Calculated properties

M-phase (P21/c) Hf0.5Zr0.5O2 (001) film with 6 layers of metal ions and vacuum on both sides, Hf and Zr in alternate planes, 2×1 cell, bare, doped with 1 Ge for Hf per 53 Å² cell, dopants in the second cation layer at the face with the lower vacuum level before doping by PBEsol on r²SCAN+rVV10 geometries (remark: the same calculation in r2SCAN+rVV10 missed its lab check) => Ge segregation energy relative to the film center, negative when favorable -0.070 eV per Ge